{"compound": "Li2RaSnSe4", "space_group": "I-42m", "method": "r2SCAN meta-GGA", "volume per atom [A^3/atom]": 28.3}